First-principles data

crystal  symmetry  theory  magnetisation μ0M in PBEsol [T]
KTcO(AsO4)  C2/c  GGA-PBEsol  0.00